DFT results

Task: estimate the transition-state theory on ωB97M-V//r²SCAN+rVV10 result for the ligand transfer F* + TiCl4 → Cl* + TiFCl3, which hands Cl to a top Ti atom (originally bonded to 4 O and 2 F) on fluorinated anatase TiO2(101) (10.3 F nm⁻²) (surface unit cell of 1.16 nm²) (remark: r2SCAN+rVV10 missed its lab check on barriers; a lower path may exist).
Answer: base-10 logarithm of the forward rate per unoccupied site in s⁻¹, from the gas at 1 Torr, 150 °C -5.4, base-10 logarithm of the forward rate per unoccupied site in s⁻¹, from the gas at 1 Torr, 250 °C -4.2, base-10 logarithm of the forward rate per unoccupied site in s⁻¹, from the gas at 1 Torr, 350 °C -3.3, common logarithm of the elementary-step rate constant in s⁻¹ at 150 °C, referenced to the adsorbed state 1.6, common logarithm of the elementary-step rate constant in s⁻¹ at 250 °C, referenced to the adsorbed state 3.5 and common logarithm of the elementary-step rate constant in s⁻¹ at 350 °C, referenced to the adsorbed state 4.8

Q: What does transition-state theory on RPBE//r²SCAN+rVV10 give for the reaction SiH2(g) + CH3* → CH2(SiH3)* (insertion in a surface bond) at a surface Si atom on 4H-SiC(0001), otherwise H-terminated (next to an H-covered Si atom, in-plane cell area 0.98 nm²) (remark: not checked against measurements; a structure isn't fully relaxed)?
A: The log10 of the rate in s⁻¹ per unoccupied site for gas-phase reactant at 1 Torr crossing the barrier at 1100 °C is -0.5, the log10 of the rate in s⁻¹ per unoccupied site for gas-phase reactant at 1 Torr crossing the barrier at 1350 °C is 0.0 and the log10 of the rate in s⁻¹ per unoccupied site for gas-phase reactant at 1 Torr crossing the barrier at 1600 °C is 0.5.

Task: estimate the transition-state theory on r²SCAN+rVV10 result for the etch step (*O)Si(OH)3 + HCOOH(g) → *OH + Si(OCHO)(OH)3(g) (HCOOH breaking the last Si-O back bond; once the site has reacted with 2 H2O) on amorphous SiO2 slab terminated with OH at an areal density of 4.1 nm⁻² (initial coordination shell of the reacting Si: 4 O at 1.61, 1.61, 1.63 and 1.65 Å, scissile bond 1.63 Å, supercell area 1.45 nm²) (remark: this method missed its lab check on barriers; a higher saddle may lie on the way; one patch of a glass that a learned potential made; one site of one small amorphous model; the products lie above the transition state; the surface is metastable, as it has a lower form).
Answer: log10 of the forward rate per vacant site (s⁻¹) from the gas at a reactant partial pressure of 1 Torr and 250 °C -7.0, log10 of the forward rate per vacant site (s⁻¹) from the gas at a reactant partial pressure of 1 Torr and 600 °C -4.3, decadic logarithm of the barrier-crossing rate constant in s⁻¹ from the adsorbed state at 25 °C -15.1, decadic logarithm of the barrier-crossing rate constant in s⁻¹ from the adsorbed state at 250 °C -3.7 and decadic logarithm of the barrier-crossing rate constant in s⁻¹ from the adsorbed state at 600 °C 2.4

Q: What does transition-state theory on r²SCAN+rVV10 give for the etch step Cl2(g) → Cl (held as an anion, near the surface but with no covalent bond to it) + Cl (on 1 Se) (Cl2 breaking its Cl-Cl bond) on monolayer MoSe2 (surface unit cell of 1.51 nm²) (remark: not checked against measurements)?
A: The base-10 logarithm of the forward rate per unoccupied site in s⁻¹, from the gas at 1 Torr, 25 °C is -11.0, the base-10 logarithm of the forward rate per unoccupied site in s⁻¹, from the gas at 1 Torr, 250 °C is -5.1, the base-10 logarithm of the forward rate per unoccupied site in s⁻¹, from the gas at 1 Torr, 600 °C is -1.8, the common logarithm of the elementary-step rate constant in s⁻¹ at 25 °C, referenced to the adsorbed state is -5.6, the common logarithm of the elementary-step rate constant in s⁻¹ at 250 °C, referenced to the adsorbed state is 2.1 and the common logarithm of the elementary-step rate constant in s⁻¹ at 600 °C, referenced to the adsorbed state is 6.2.

Q: What does transition-state theory on RPBE//r²SCAN+rVV10 give for the reaction O-Hf(OMe)3* + H2O → O-Hf(OH)(OMe)2* + MeOH (co-reactant's ligand exchange; following O-H* + Hf(OMe)4 → O-Hf(OMe)3* + MeOH; the grafted Hf is bonded to two O of the surface) on hydroxylated monoclinic HfO2(-111), with 2.3 terminal OH and 2.3 bridging OH per nm² (1.31 nm² cell) (remark: r2SCAN+rVV10 missed its lab check on barriers; the barrier may be largely the molecule's release from another site; the products lie above the transition state)?
A: The log10 of the rate in s⁻¹ per unoccupied site for gas-phase reactant at 1 Torr crossing the barrier at 300 °C is -1.1, the log10 of the rate in s⁻¹ per unoccupied site for gas-phase reactant at 1 Torr crossing the barrier at 400 °C is -0.6, the log k (base 10, s⁻¹) referenced to the adsorbed state, T = 100 °C is 1.8, the log k (base 10, s⁻¹) referenced to the adsorbed state, T = 200 °C is 4.2, the log k (base 10, s⁻¹) referenced to the adsorbed state, T = 300 °C is 5.8 and the log k (base 10, s⁻¹) referenced to the adsorbed state, T = 400 °C is 6.9.

Task: estimate the transition-state theory on HSE06-D3(BJ)//r²SCAN+rVV10 result for the ligand transfer F* + HCl → Cl* + HF, which hands Cl to a top Zn atom (originally bonded to 4 F and 1 O) on fluorinated wurtzite ZnO(10-10), with 11.9 F per nm² (1.34 nm² cell) (remark: r2SCAN+rVV10 missed its lab check on barriers; the surface is metastable, as it has a lower form).
Answer: base-10 logarithm of the forward rate per unoccupied site in s⁻¹, from the gas at 1 Torr, 150 °C 4.9, base-10 logarithm of the forward rate per unoccupied site in s⁻¹, from the gas at 1 Torr, 250 °C 4.4, base-10 logarithm of the forward rate per unoccupied site in s⁻¹, from the gas at 1 Torr, 350 °C 4.1, common logarithm of the elementary-step rate constant in s⁻¹ at 150 °C, referenced to the adsorbed state 11.2, common logarithm of the elementary-step rate constant in s⁻¹ at 250 °C, referenced to the adsorbed state 11.3 and common logarithm of the elementary-step rate constant in s⁻¹ at 350 °C, referenced to the adsorbed state 11.4

Q: What does transition-state theory on r²SCAN+rVV10 give for the etch step (*Ge)(*Si)SiF2 + HF(g) → (*Si)SiF3 + *GeH (HF breaking the Si-Ge back bond; once the site has reacted with 1 F2) on Si0.5Ge0.5(100)-(2×1) with its dimer atoms each bearing one F (one Si at the site starts with bonds of 1.59 and 1.59 Å to F, 2.34 Å to another Si and 2.38 Å to Ge, simulation cell of 1.22 nm²) (remark: this method missed its lab check on barriers; one random arrangement of the alloy)?
A: The base-10 logarithm of the forward rate per unoccupied site in s⁻¹, from the gas at 1 Torr, 25 °C is -11.6, the base-10 logarithm of the forward rate per unoccupied site in s⁻¹, from the gas at 1 Torr, 250 °C is -5.7, the base-10 logarithm of the forward rate per unoccupied site in s⁻¹, from the gas at 1 Torr, 600 °C is -2.4, the common logarithm of the elementary-step rate constant in s⁻¹ at 25 °C, referenced to the adsorbed state is -10.1, the common logarithm of the elementary-step rate constant in s⁻¹ at 250 °C, referenced to the adsorbed state is -0.6 and the common logarithm of the elementary-step rate constant in s⁻¹ at 600 °C, referenced to the adsorbed state is 4.4.

Q: What does transition-state theory on rev-vdW-DF2//r²SCAN+rVV10 give for the reaction SiH4(g) → SiH3* + H* (dissociative adsorption; SiH3 goes to the N atom and H to the Al atom) at two bonded surface atoms (bare Al and bare N) on AlN(11-20) clean surface (surface cell area 1.07 nm²) (remark: r2SCAN+rVV10 missed its lab check on barriers)?
A: The log10 of the rate in s⁻¹ per unoccupied site for gas-phase reactant at 1 Torr crossing the barrier at 1100 °C is 4.1, the log10 of the rate in s⁻¹ per unoccupied site for gas-phase reactant at 1 Torr crossing the barrier at 1350 °C is 3.9, the log10 of the rate in s⁻¹ per unoccupied site for gas-phase reactant at 1 Torr crossing the barrier at 1600 °C is 3.7, the log k (base 10, s⁻¹) referenced to the adsorbed state, T = 1100 °C is 12.5, the log k (base 10, s⁻¹) referenced to the adsorbed state, T = 1350 °C is 12.5 and the log k (base 10, s⁻¹) referenced to the adsorbed state, T = 1600 °C is 12.5.

Q: What does transition-state theory on HSE06-D3(BJ)//r²SCAN+rVV10 with a CCSD(T) cluster correction give for the reaction SiH3CH3(g) → SiH2CH3* + H* (dissociative adsorption) at the two atoms of one dimer (bare Si and bare Si) on otherwise Cl-terminated Si(001)-(2×1) (surface cell area 2.36 nm²) (remark: r2SCAN+rVV10 missed its lab check on barriers)?
A: The log10 of the rate in s⁻¹ per unoccupied site for gas-phase reactant at 1 Torr crossing the barrier at 400 °C is 3.8, the log10 of the rate in s⁻¹ per unoccupied site for gas-phase reactant at 1 Torr crossing the barrier at 600 °C is 3.3, the log10 of the rate in s⁻¹ per unoccupied site for gas-phase reactant at 1 Torr crossing the barrier at 800 °C is 3.1, the log10 of the rate in s⁻¹ per unoccupied site for gas-phase reactant at 1 Torr crossing the barrier at 1000 °C is 3.0, the log k (base 10, s⁻¹) referenced to the adsorbed state, T = 400 °C is 9.7 and the log k (base 10, s⁻¹) referenced to the adsorbed state, T = 600 °C is 10.3.

Task: estimate the transition-state theory on r²SCAN+rVV10 result for the ligand transfer O* + SF4 → O-SF3* + F*, which hands F to a top Mo atom (originally bonded to 6 O) on pristine α-MoO3(010) (surface unit cell of 1.29 nm²) (remark: not checked against measurements; a lower path may exist; the slab may be too thin).
Answer: base-10 logarithm of the forward rate per unoccupied site in s⁻¹, from the gas at 1 Torr, 150 °C -4.0, base-10 logarithm of the forward rate per unoccupied site in s⁻¹, from the gas at 1 Torr, 250 °C -3.2, base-10 logarithm of the forward rate per unoccupied site in s⁻¹, from the gas at 1 Torr, 350 °C -2.5, common logarithm of the elementary-step rate constant in s⁻¹ at 150 °C, referenced to the adsorbed state 3.2, common logarithm of the elementary-step rate constant in s⁻¹ at 250 °C, referenced to the adsorbed state 4.8 and common logarithm of the elementary-step rate constant in s⁻¹ at 350 °C, referenced to the adsorbed state 5.8

Q: What does transition-state theory on HSE06-D3(BJ)//r²SCAN+rVV10 give for the etch step *AlF2 + HF(g) → *AlF2-F + H (on 1 O) (HF splitting its H-F bond) on Al2O3 (amorphous, F coverage 7.2 nm⁻²) (initial bond lengths of the site's one Al: Al–F 1.65 and 1.72 Å, Al–O 1.79 and 1.82 Å, 1.11 nm² surface cell) (remark: not checked against measurements; a higher saddle may lie on the way; a lower path may exist; one patch of a glass that a learned potential made; one site of one small amorphous model; the surface is metastable, as it has a lower form)?
A: The log10 of the forward rate per vacant site (s⁻¹) from the gas at a reactant partial pressure of 1 Torr and 250 °C is 1.5, the log10 of the forward rate per vacant site (s⁻¹) from the gas at a reactant partial pressure of 1 Torr and 600 °C is 1.9, the decadic logarithm of the barrier-crossing rate constant in s⁻¹ from the adsorbed state at 25 °C is -3.5, the decadic logarithm of the barrier-crossing rate constant in s⁻¹ from the adsorbed state at 250 °C is 3.4 and the decadic logarithm of the barrier-crossing rate constant in s⁻¹ from the adsorbed state at 600 °C is 7.2.

Q: What does transition-state theory on RPBE//r²SCAN+rVV10 give for the reaction SiH4(g) → SiH3* + H* (dissociative adsorption) at the two atoms of one dimer (bare Ge and bare Ge) on Ge0.875Sn0.125 (001) 2x1, clean, fully strained to Ge, in-plane strain −1.9% (surface cell area 2.56 nm²) (remark: r2SCAN+rVV10 missed its lab check on barriers; one random arrangement of the alloy)?
A: The log10 of the rate in s⁻¹ per unoccupied site for gas-phase reactant at 1 Torr crossing the barrier at 300 °C is -4.3, the log10 of the rate in s⁻¹ per unoccupied site for gas-phase reactant at 1 Torr crossing the barrier at 400 °C is -3.2 and the log10 of the rate in s⁻¹ per unoccupied site for gas-phase reactant at 1 Torr crossing the barrier at 500 °C is -2.3.